## Ti8C4O3 [C2/m], neutral C interstitial, 30-atom cell
HISS results
D(E) averaged from about 0.4 eV below to about 0.4 eV above E_F: 0.260 states/eV per atom

## VAu6Ag intermetallic [#123], neutral gold vacancy (Vac_Au) (next to 4 Ag and 8 Au), supercell size: 32 atoms
r²SCAN results
D(E) averaged from about 0.4 eV below to about 0.4 eV above E_F: 0.517 states/eV per atom
total magnetization of the cell: 0.000 μB
maximum site-projected spin moment: 2.695 μB

## ordered LaAs0.5Sb0.5 [#166], selenium-for-arsenic substitution (Se_As), substitution level 1/7
N12-SX results
remark: doubtful: the average over energy may be far from the value at the Fermi level itself, and can even change the other way
D(E) averaged from about 0.4 eV below to about 0.4 eV above E_F: 0.125 states/eV per atom

## AlB2-type ScB2 [P6/mmm], N substituting for B, 1 in 16
HSE12 results
D(E) averaged from about 0.4 eV below to about 0.4 eV above E_F: 0.194 states/eV per atom

## Ag4SnBi [F-43m], neutral H interstitial, 24-atom cell
r²SCAN+SOC results
D(E) averaged from about 0.4 eV below to about 0.4 eV above E_F: 0.319 states/eV per atom

## Sn5GeSi6C4 [#42]
TM results
D(E) averaged from about 0.4 eV below to about 0.4 eV above E_F: 0.205 states/eV per atom

## titanium cobalt sulfide (Ti3CoS6) [#148], neutral sulfur vacancy (V_S), supercell size: 30 atoms
r²SCAN results
D(E) averaged from about 0.4 eV below to about 0.4 eV above E_F: 0.577 states/eV per atom

## silver copper tin sulfide (Ag2CuSnS4) [#82]
LDA results
D(E) averaged from about 0.4 eV below to about 0.4 eV above E_F: 0.552 states/eV per atom